First-principles data

| formula | symmetry | functional | calculated band gap [eV] |
|---|---|---|---|
| rhombohedral CrMoN₄Rb₂ | R3, #146 | HSE06 hybrid DFT | 1.12 |
| monoclinic AgBrI₂Rb₄ | P2/m, #10 | r²SCAN+rVV10 | 2.32 |
| thortveitite-type Ca2As2O7 | C2/m | GW (G0W0@r²SCAN) | 6.98 |
| trigonal Cu₂LaScSn₂ | P3̄m1, #164 | r2SCAN meta-GGA | 0.00 |